Simulation summary

| Crystal | Symmetry | System | Theory | Remark | Result |
|---|---|---|---|---|---|
| La$_{4}$MnOS$_{6}$ | P6$_{3}$mc, #186 | - | r2SCAN and HSE06 | - | low-frequency dielectric constant 21.9 |
| columbite-type magnesium niobate | - | - | DFT (r2SCAN) | - | ∂P$_{a}$/∂T at constant strain at room temperature 2.9 MPa/K; thermal pressure coefficient along the b axis at room temperature 2.5 MPa/K; thermal pressure slope ∂P$_{th}$/∂T along c at room temperature 2.9 MPa/K |
| YBO3 | Cmcm | - | DFT (r2SCAN) | - | average linear thermal expansion coefficient at 100 K 2.8 ×10⁻⁶ K⁻¹; average linear thermal expansion coefficient at 200 K 5.3 ×10⁻⁶ K⁻¹; average linear thermal expansion coefficient at room temperature 6.7 ×10⁻⁶ K⁻¹; average linear thermal expansion coefficient at 400 K 7.5 ×10⁻⁶ K⁻¹; average linear thermal expansion coefficient at 500 K 8.0 ×10⁻⁶ K⁻¹; average linear thermal expansion coefficient at 700 K 8.5 ×10⁻⁶ K⁻¹ |
| cesium hypophosphite | Pnma, #62 | holes | HSE06+SOC | The holes are so heavy that they may hop rather than move in bands, which the calculation assumes | thermopower S with 1e+18 carriers/cm³ at room temperature 757 uV/K; thermopower S with 1e+19 carriers/cm³ at room temperature 559 uV/K; thermopower S with 1e+20 carriers/cm³ at room temperature 360 uV/K; thermopower S with 1e+21 carriers/cm³ at room temperature 160 uV/K |
| CoSbP | P2$_{1}$/c, #14 | electrons | r2SCAN+SOC | The undoped crystal's own electrons and holes change the coefficient by 10 μV/K or more up to 10¹⁸ per cm³ at 300 K, up to 10²⁰ at 600 K and up to 10²⁰ at 900 K, and the second set's often at heavier doping and lower temperature too. Those values, of which some even have their sign reversed, hang on the gap, and on giving electrons and holes the same relaxation time. r2SCAN usually makes a gap too narrow. HSE06 gives these bands a gap of 0.28 eV | max. power factor/τ (T = 300 K) 25 ×10¹⁰ W/(m K² s); max. power factor/τ (T = 600 K) 65 ×10¹⁰ W/(m K² s); max. power factor/τ (T = 900 K) 93 ×10¹⁰ W/(m K² s) |
| AgInSnSe$_{4}$ | Imma, #74 | evaluated at temperature T = 300 K | r2SCAN+rVV10 | - | median mean free path of heat carriers 61 nm; median group velocity of heat-carrying phonons 1.9 km s⁻¹; median phonon scattering time for heat-carrying modes 27 ps |
| LaNiP | P6$_{3}$/mmc, #194 | - | DFT (r2SCAN) | - | average on-site force constant of La 101 N/m; average on-site force constant of Ni 88 N/m; average on-site force constant of P 127 N/m |
| AgSc5S8 | F-43m | at 600 K | DFT (r2SCAN) | - | phonon frequency at 50% of cumulative κ$_{lat}$ (grain size 100 nm) 48 cm⁻¹; phonon frequency at 90% of cumulative κ$_{lat}$ (grain size 100 nm) 181 cm⁻¹ |
| TlNdS2 | R-3m | - | r2SCAN and r2SCAN+rVV10 | - | optical permittivity ε$_{opt}$ 6.67; ε$_{0}$ − ε$_{∞}$ 15.2; refractive index n 2.58; Δn 0.048; below-bandgap Fresnel reflectance 0.195; optical polarizability 17.3 Å³ per formula unit |
| TiSnF$_{6}$ | Fm$\bar{3}$m, #225 | - | DFT (r2SCAN) | has imaginary modes; without LO-TO splitting | highest-frequency Γ mode without LO–TO splitting 615 cm⁻¹ |
| tetragonal Rb$_{2}$KScF$_{6}$ | - | - | DFT (r2SCAN) | - | highest LO frequency of the IR-active modes 544 cm⁻¹ |
| ZrSiTe$_{4}$ | Cmc2$_{1}$, #36 | - | r2SCAN+rVV10 | without LO-TO splitting | highest-frequency Γ mode without LO–TO splitting 348 cm⁻¹ |